SevenNet-l3i5 (machine-learned potential) predicts that PtPd2RuSi4 in Pm has a shear modulus (Hill average) of 45.27 GPa, a Young's modulus (Hill average) of 124.8 GPa, a Poisson's ratio (Hill average) of 0.378, a longitudinal speed of sound in a polycrystal of 5.148 km/s, a transverse speed of sound in a polycrystal of 2.278 km/s and an elastic Debye temperature of 311.9 K.

DFT (LDA) predicts that fluorite-type SnO2 has a shear modulus (Hill average) of 70.82 GPa, a Young's modulus (Hill average) of 192.3 GPa, an elastic constant C11 of 539.0 GPa and an elastic constant C44 of 21.97 GPa. In the lab, SnO2 (P42/mnm) shows a shear modulus of 101.7 GPa and a Young's modulus of 230 GPa (typical, dense ceramic).

rigid-ion Morse (force field) gives ordered Mg0.75Zn0.25O in P4/mmm a shear modulus (Hill average) of 103.5 GPa, a Young's modulus (Hill average) of 258.8 GPa, an elastic constant C11 of 313.5 GPa, an elastic constant C12 of 94.86 GPa, an elastic constant C13 of 109.4 GPa and an elastic constant C33 of 302.0 GPa.

MACE-MPA-0 (machine-learned potential) predicts that La2CoNiSe6 in R-3 has a shear modulus (Hill average) of 17.77 GPa, a Young's modulus (Hill average) of 49.29 GPa, an elastic constant C11 of 108.2 GPa, an elastic constant C12 of 76.08 GPa, an elastic constant C13 of 54.13 GPa and an elastic constant C33 of 84.19 GPa.

DFT-PBE predicts that ZrSiC2 in P3m1 has a shear modulus (Hill average) of 35.34 GPa, a Young's modulus (Hill average) of 98.75 GPa, an elastic constant C11 of 271.4 GPa, an elastic constant C12 of 92.35 GPa and an elastic constant C13 of 93.11 GPa.

SevenNet-l3i5+D3(BJ) (machine-learned potential) gives ScInN2 in C2/m a shear modulus (Hill average) of 99.55 GPa, a Young's modulus (Hill average) of 254.6 GPa, a Poisson's ratio (Hill average) of 0.279, a longitudinal speed of sound in a polycrystal of 7.071 km/s, a transverse speed of sound in a polycrystal of 3.917 km/s and an elastic Debye temperature of 567.2 K.

PET-OMAD-S (machine-learned potential) predicts that Ta4MoC5 in C2/m has a shear modulus (Hill average) of 157.3 GPa and a Young's modulus (Hill average) of 401.9 GPa.

MACE-MPA-0+D3(BJ) (machine-learned potential) predicts that Na3AsS4 in I-43m has a shear modulus (Hill average) of 11.85 GPa, a Young's modulus (Hill average) of 31.58 GPa, an elastic constant C11 of 57.61 GPa, an elastic constant C12 of 18.24 GPa, an elastic constant C44 of 8.33 GPa and a Poisson's ratio (Hill average) of 0.332.

MACE-MPA-0 (machine-learned potential) predicts that Pt3PdSi4 in Pm has a shear modulus (Hill average) of 65.79 GPa and a Young's modulus (Hill average) of 175.8 GPa.

PET-OMat-S (machine-learned potential) gives HfGe2SiO8 in C2 a shear modulus (Hill average) of 18.96 GPa, a Young's modulus (Hill average) of 34.30 GPa, a Poisson's ratio (Hill average) of -0.095, a longitudinal speed of sound in a polycrystal of 3.069 km/s, a transverse speed of sound in a polycrystal of 2.262 km/s and an elastic Debye temperature of 277.2 K.

DFT-PBEsol predicts that B5AlN6 in P3m1 has a shear modulus (Hill average) of 261.0 GPa, a Young's modulus (Hill average) of 620.0 GPa, an elastic constant C11 of 733.0 GPa, an elastic constant C12 of 136.7 GPa and an elastic constant C13 of 81.78 GPa.

rigid-ion Morse (force field) predicts that TiSiO4 in Fmmm has a shear modulus (Hill average) of 23.17 GPa, a Young's modulus (Hill average) of 64.45 GPa, a Poisson's ratio (Hill average) of 0.391, a longitudinal speed of sound in a polycrystal of 8.327 km/s, a transverse speed of sound in a polycrystal of 3.524 km/s and an elastic Debye temperature of 431.6 K.